LDA run on hcp Y [P63/mmc] finished: basal-plane resistivity scaling figure of merit (ρ0λ) = 12.61 10⁻¹⁶ Ω m², c-axis resistivity–mean free path product = 5.648 10⁻¹⁶ Ω m²
r2SCAN run on yttrium aluminum nitride (Y₂AlN₃) [C2/m, no. 12] finished: D_calc = 5.250 g/cm3, avg. NN distance rNN = 2.174 angstrom, lattice parameter a = 10.47 angstrom, b-axis lattice constant = 4.735 angstrom, unit-cell parameter c = 6.621 angstrom, interaxial angle β in the conventional cell = 108.0 degrees
MACE-MPA-0 (machine-learned potential) run on Cd5ZnS6 [R3], -2% biaxial strain in the (0001) plane finished: cell volume per atom = 24.5 Å^3/atom
RPBE run on Bi2SeTe2, sheet finished: electron affinity = 4.47 eV